DFT results

transition-state theory on rev-vdW-DF2//r²SCAN+rVV10 gives the reaction O-H* + HfCl4 → O-HfCl3* + HCl at a full inhibitor layer of butanoic acid (bound by nPrCOOH + OH* → C4H7O2* + H2O; 3.4 per nm²) on amorphous SiO2 with 4.1 OH per nm² (1.45 nm² cell, gas at 10 Pa) (remark: not checked against measurements; from a constrained structure, not a true saddle; one patch of a glass that a learned potential made; the slab has a lower form; with estimated vibrations) a base-10 logarithm of the per-site net rate in s⁻¹ at 150 °C, assuming no competing reactions of -10.4, a base-10 logarithm of the per-site net rate in s⁻¹ at 250 °C, assuming no competing reactions of -6.7 and a base-10 logarithm of the per-site net rate in s⁻¹ at 350 °C, assuming no competing reactions of -5.7.
transition-state theory on rev-vdW-DF2//r²SCAN+rVV10 gives the reaction MoCl5 → MoCl4* + Cl* at a full inhibitor layer of trichloro(propyl)silane (bound by Si(nPr)Cl3 + H* → SiC3H7Cl2* + HCl; 2.7 per nm²) on amorphous Al₂O₃ surface with an OH density of 7.2 nm⁻² (in-plane cell area 1.11 nm², pressure of the gas 10 Pa) (remark: not checked against measurements; from a constrained structure, not a true saddle; in the adsorbed product the ligand only bridges to the surface; one patch of a glass that a learned potential made; the product can fall back, so it assumes a further step that takes 1 s; the slab has a lower form; with estimated vibrations) a base-10 logarithm of the per-site net rate in s⁻¹ at 250 °C, assuming no competing reactions of -19.6, a base-10 logarithm of the per-site net rate in s⁻¹ at 400 °C, assuming no competing reactions of -18.3 and a base-10 logarithm of the per-site net rate in s⁻¹ at 550 °C, assuming no competing reactions of -17.5.
transition-state theory on r²SCAN+rVV10 predicts that the reaction SiH3Me → SiH2Me* + H* (SiH3Me = methylsilane) on amorphous HfO₂ surface with an OH density of 6.7 nm⁻² (in-plane cell area 1.19 nm², pressure of the gas 10 Pa) (remark: this method missed its lab check on sticking probabilities; one patch of a glass that a learned potential made; the product can fall back, so it assumes a further step that takes 1 s; the product is barely a minimum; with estimated vibrations) has a base-10 logarithm of the per-site net rate in s⁻¹ at 150 °C, assuming no competing reactions of -16.0, a base-10 logarithm of the per-site net rate in s⁻¹ at 250 °C, assuming no competing reactions of -15.6, a base-10 logarithm of the per-site net rate in s⁻¹ at 350 °C, assuming no competing reactions of -15.3 and a base-10 logarithm of the per-site net rate in s⁻¹ at 450 °C, assuming no competing reactions of -15.1.
transition-state theory on optB88-vdW//r²SCAN+rVV10 predicts that the reaction Et2S → C2H5S* + C2H5* (Et2S = diethyl sulfide) on pristine Mo(110) (in-plane cell area 1.12 nm², pressure of the gas 10 Pa) (remark: r2SCAN+rVV10 missed its lab check on sticking probabilities; with estimated vibrations) has a base-10 logarithm of the per-site net rate in s⁻¹ at 150 °C, assuming no competing reactions of 4.1, a base-10 logarithm of the per-site net rate in s⁻¹ at 250 °C, assuming no competing reactions of 4.4, a base-10 logarithm of the per-site net rate in s⁻¹ at 350 °C, assuming no competing reactions of 4.3 and a base-10 logarithm of the per-site net rate in s⁻¹ at 450 °C, assuming no competing reactions of 4.3.
transition-state theory on rev-vdW-DF2//r²SCAN+rVV10 gives the reaction N-H* + Hf(NO3)4 → N-Hf(NO3)3* + HNO3 on (0001) surface of β-Si₃N₄ with 6.0 OH and 6.0 NH groups per square nanometre (in-plane cell area 1.50 nm², pressure of the gas 10 Pa) (remark: this method missed its lab check on sticking probabilities; includes a surface proton's move; other bonds change too; the slab has a lower form; with estimated vibrations) a base-10 logarithm of the per-site net rate in s⁻¹ at 150 °C, assuming no competing reactions of -12.2, a base-10 logarithm of the per-site net rate in s⁻¹ at 250 °C, assuming no competing reactions of -9.6, a base-10 logarithm of the per-site net rate in s⁻¹ at 350 °C, assuming no competing reactions of -8.5 and a base-10 logarithm of the per-site net rate in s⁻¹ at 450 °C, assuming no competing reactions of -7.8.
transition-state theory on HSE06-D3(BJ)//r²SCAN+rVV10 gives the reaction N-H* + MoCl5 → N-MoCl4* + HCl on AlN(0001) with 0.75 ML NH₂ + 0.25 ML NH₃ on the surface Al atoms (in-plane cell area 1.00 nm², pressure of the gas 10 Pa) (remark: r2SCAN+rVV10 missed its lab check on sticking probabilities; a lower path may exist; a proton moves first, over the path's highest saddle; includes a surface proton's move; other bonds change too; the polar slab has an unscreened field) a base-10 logarithm of the per-site net rate in s⁻¹ at 150 °C, assuming no competing reactions of 2.1, a base-10 logarithm of the per-site net rate in s⁻¹ at 250 °C, assuming no competing reactions of 1.5, a base-10 logarithm of the per-site net rate in s⁻¹ at 350 °C, assuming no competing reactions of 1.1 and a base-10 logarithm of the per-site net rate in s⁻¹ at 450 °C, assuming no competing reactions of 0.8.
transition-state theory on optB88-vdW//r²SCAN+rVV10 predicts that the reaction Ru(C6H6)(chd) → C12H13Ru* + H* (by C-H scission; Ru(C6H6)(chd) = (benzene)(1,3-cyclohexadiene)ruthenium) at a full inhibitor layer of (dimethylamino)trimethylsilane (bound by SiMe3(NMe2) → SiC5H14N* + ½ H2; 1.9 per nm²) on pristine Ru(0001) (in-plane cell area 1.57 nm², pressure of the gas 10 Pa) (remark: not checked against measurements; assumes that the H is carried off; the inhibitors move aside, over an unknown barrier; with estimated vibrations) has a base-10 logarithm of the per-site net rate in s⁻¹ at 150 °C, assuming no competing reactions of 2.7, a base-10 logarithm of the per-site net rate in s⁻¹ at 250 °C, assuming no competing reactions of 2.0 and a base-10 logarithm of the per-site net rate in s⁻¹ at 350 °C, assuming no competing reactions of 1.5.
transition-state theory on HSE06-D3(BJ)//r²SCAN+rVV10 predicts that the reaction aniline → NHPh* + H* (by N-H scission) on hydroxylated monoclinic ZrO₂(-111) with 4.5 bridging OH nm⁻² (in-plane cell area 1.33 nm², pressure of the gas 10 Pa) (remark: r2SCAN+rVV10 missed its lab check on sticking probabilities; includes a rearrangement of the surface; the product can fall back, so it assumes a further step that takes 1 s; with estimated vibrations) has a base-10 logarithm of the per-site net rate in s⁻¹ at 150 °C, assuming no competing reactions of -9.3, a base-10 logarithm of the per-site net rate in s⁻¹ at 250 °C, assuming no competing reactions of -7.6, a base-10 logarithm of the per-site net rate in s⁻¹ at 350 °C, assuming no competing reactions of -6.7 and a base-10 logarithm of the per-site net rate in s⁻¹ at 450 °C, assuming no competing reactions of -7.2.
transition-state theory on r²SCAN+rVV10 gives the reaction [C6H13S]* + HfCl4 → Cl* + [C6H13S]HfCl3 at a full inhibitor layer of hexanethiol (bound by HexSH → C6H13S* + ½ H2; 6.1 per nm²), less one molecule per cell, on bare W(110) (1.48 nm² cell, gas at 10 Pa) (remark: not checked against measurements; from a constrained structure, not a true saddle; the reference layer relaxed to a lower form; the top may be a constrained point on the way into the layer; with estimated vibrations) a base-10 logarithm of the per-site net rate in s⁻¹ at 150 °C, assuming no competing reactions of -21.8, a base-10 logarithm of the per-site net rate in s⁻¹ at 250 °C, assuming no competing reactions of -16.4 and a base-10 logarithm of the per-site net rate in s⁻¹ at 350 °C, assuming no competing reactions of -13.2.
transition-state theory on r²SCAN+rVV10 predicts that the reaction MoOF5* + H2 → MoHF5(OH)* on amorphous TiO2 with 4.1 OH per nm², carrying the product of O-H* + MoF6 → O-MoF5* + HF (with that O pulled off the surface in the product's settled form) (in-plane cell area 1.46 nm², pressure of the gas 10 Pa) (remark: not checked against measurements; one patch of a glass that a learned potential made; the precursor's own reaction is doubtful; the product can fall back, so it assumes a further step that takes 1 s; the reference surface relaxed to a lower form; with estimated vibrations) has a base-10 logarithm of the per-site net rate in s⁻¹ at 150 °C, assuming no competing reactions of -23.1, a base-10 logarithm of the per-site net rate in s⁻¹ at 250 °C, assuming no competing reactions of -20.7, a base-10 logarithm of the per-site net rate in s⁻¹ at 350 °C, assuming no competing reactions of -19.2 and a base-10 logarithm of the per-site net rate in s⁻¹ at 450 °C, assuming no competing reactions of -18.1.
transition-state theory on optB88-vdW//r²SCAN+rVV10 gives the reaction Cl* + PH2(tBu) → PH(tBu)* + HCl (PH2(tBu) = (tert-butyl)phosphine) on Cl-terminated Si(100)-(2×1), one Cl per surface dimer atom (in-plane cell area 1.18 nm², pressure of the gas 10 Pa) (remark: r2SCAN+rVV10 missed its lab check on sticking probabilities; a higher saddle may lie on the way; the saddle may be that of another motion) a base-10 logarithm of the per-site net rate in s⁻¹ at 150 °C, assuming no competing reactions of -10.6, a base-10 logarithm of the per-site net rate in s⁻¹ at 250 °C, assuming no competing reactions of -8.9, a base-10 logarithm of the per-site net rate in s⁻¹ at 350 °C, assuming no competing reactions of -7.7 and a base-10 logarithm of the per-site net rate in s⁻¹ at 450 °C, assuming no competing reactions of -6.8.
transition-state theory on rev-vdW-DF2//r²SCAN+rVV10 predicts that the reaction Hf(NMe2)4 → Hf(NMe2)3* + NMe2* (Hf(NMe2)4 = tetrakis(dimethylamido)hafnium) at a full inhibitor layer of butylamine (bound by BuNH2 → C4H10N* + ½ H2; 6.1 per nm²), less one molecule per cell, on pristine Cu(111) (in-plane cell area 1.48 nm², pressure of the gas 10 Pa) (remark: not checked against measurements; a surface atom is drawn up, over an unknown barrier; from a constrained structure, not a true saddle; the final products' energy is unknown; the inhibitors move aside, over an unknown barrier; with estimated vibrations) has a base-10 logarithm of the per-site net rate in s⁻¹ at 150 °C, assuming no competing reactions of -46.2, a base-10 logarithm of the per-site net rate in s⁻¹ at 250 °C, assuming no competing reactions of -38.5 and a base-10 logarithm of the per-site net rate in s⁻¹ at 350 °C, assuming no competing reactions of -33.1.
transition-state theory on r²SCAN+rVV10 predicts that the reaction toluidine → C7H8N* + H* (by C-H scission, with the H going to the surface's N; toluidine = p-toluidine) on bare TiN(100) (1.16 nm² cell, gas at 10 Pa) (remark: this method missed its lab check on sticking probabilities; the product can fall back, so it assumes a further step that takes 1 s; with estimated vibrations) has a base-10 logarithm of the per-site net rate in s⁻¹ at 150 °C, assuming no competing reactions of -11.4, a base-10 logarithm of the per-site net rate in s⁻¹ at 250 °C, assuming no competing reactions of -9.7, a base-10 logarithm of the per-site net rate in s⁻¹ at 350 °C, assuming no competing reactions of -10.3 and a base-10 logarithm of the per-site net rate in s⁻¹ at 450 °C, assuming no competing reactions of -10.8.